Calculated properties

When a-Ta₂O₅/Ga₂AsSb is calculated with DFT-r2SCAN (remark: a learned potential made the glass; this method failed its lab check), the density of the insulating layer is 6.855 g/cm³ and the gate dielectric optical permittivity ε_opt is 3.909.